clean m-HfO2(001), surface Hf atom (bonded to 6 O; 0.8 Å below the adsorbate-free surface's top heavy atom) beside intact adsorbed B2H6, surface coverage 0.95 nm⁻² by r²SCAN ΔSCF on r²SCAN+rVV10 geometries (remark: its lab check passed, but had no case like this; the surface is metastable, as it has a lower form; at best metastable, as a reacted form is lower; a bond of the surface opens; less sure for a transition metal in a compound) → Hf 4f7/2 BE shift from the substrate signal -0.17 eV, Hf 4f7/2 initial-state shift vs. the substrate line -0.31 eV, ΔBE_final(Hf 4f7/2) vs. substrate peak 0.14 eV
hybrid organosilica glass (SiCOH) with CH2 substituted for one in four bridging oxygens (simulation cell Si32C16O48H32), reaction Si-C + HBr → Si-Br + H-C of one molecule with one Si-C bond, single site chosen for a low-energy transition state: bond length 1.87 Å, Si under attack with 2 O and 2 C neighbors, departing C with 2 H and 2 Si neighbors and angles to the bond of 109°, 110° and 111° by PBE0-D3(BJ) on r²SCAN+rVV10 geometries (remark: the glass is a bond-switching model) → computed gamma-point energy gap of the simulation cell before exposure to the molecule 7.17 eV, computed supercell band gap at Γ with the unreacted molecule nearby 7.26 eV, computed Γ-point band gap of the product supercell 7.15 eV
gaseous PbBr, name: lead monobromide by binary-encounter-Bethe (BEB) theory on Hartree-Fock orbitals with an ωB97M-V threshold (remark: this method missed its lab check; too low, as an outer core shell is left out) → peak value of the total electron ionisation cross-section Q_ion 9.07 Å²
zircon-type ZrSiO4, interstitial Au by r2SCAN meta-GGA (remark: the guest may have taken a host atom's site) → Q_Bader(Au), q = -1 -0.60 e
bare Cu(110), ordered monolayer of the phosphonic acid C6H7O3P (R-PO(OH)2 → RPO3H* + ½ H2, R = phenyl), 3.19 molecules per nm², 2 per cell by optB88-vdW on rev-vdW-DF2 geometries (remark: not checked against measurements; noisy by about 0.05 eV) → work function Φ of the uncoated substrate 4.75 eV
SiO2 on GaN(1-100), O atom (bonded to 2 Si at 1.62 Å with an angle of 142°; 4.8 Å from the defect's centre; 4.1 Å into the amorphous SiO2 from the interface) at an O vacancy (charge 0; 5.5 Å into the amorphous SiO2 from the interface) in a stack by HSE06 ΔSCF (remark: atoms' shifts narrowly missed their lab check; one small model of the interface) → O 1s binding energy shift with respect to the same atom without the defect -0.03 eV
ZB GaAs, complex of a Zn dopant on a Ga site and the As vacancy, q = 0 by r2SCAN meta-GGA (remark: such values missed their lab check, which had only other elements; one k-point can split like atoms by about 0.3 eV) → initial-state Ga 2p core-level binding-energy shift relative to the perfect crystal, averaged over 2 atoms 2.9 Å from the defect center 0.45 eV, initial-state Ga 2p BE shift vs. pristine bulk (one atom, 3.6 Å from defect center) 0.67 eV, initial-state Ga 2p core-level binding-energy shift relative to the perfect crystal, averaged over 3 atoms 4.9 Å from the defect center -0.06 eV
Co(tmeda)Cl2/B2H6 thermal ALD of Co on Co(0001), doses: 10 Pa for 2 s then 100 Pa for 10 s, with 5 s purges, tmeda: tetramethylethylenediamine by a mean-field microkinetic model on rev-vdW-DF2 (worse than guessing on published processes) (remark: this model missed its lab check; the model has no sink for the precursor's carbon, so any that stays limits growth; saturation is unsure, as dense layers rebuild the surface; self-limited growth, with solid C favoured; not yet steady) → net per-cycle Co growth at 200 °C 1.1 atoms/nm², net per-cycle Co growth at 300 °C 9.9 atoms/nm²